Task: estimate the r²SCAN+U result for Tl3UCl7 (P1).
Answer: heat of formation -1.61 eV atom⁻¹

Q: What does HSE give for Ba2CuO2Se (P4/mmm)?
A: The magnitude of the largest Cu magnetic moment within atomic spheres is 0.66 μ_B.

Q: What does r²SCAN give for monoclinic Sr3Rh2Sn4 (#12)?
A: The unscreened plasma frequency is 2.80 eV, the √⟨v_F²⟩ is 3.79 ×10⁵ m/s, the ρλ is 26.0 ×10⁻¹⁶ Ω m², the lowest free-carrier plasma energy is 2.10 eV, the ωp,max is 3.34 eV and the resistivity–mean free path product along the best axis is 21.1 ×10⁻¹⁶ Ω m².

Task: estimate the r²SCAN+rVV10 shifted to the HSE06 gap result for monoclinic CuCd3Cl8 (#12).
Answer: principal refractive index at 589 nm (axis inclined 18° to c) 1.84, nb(589 nm) 1.88 and RI at 589 nm (vibration direction 19° from a) 1.93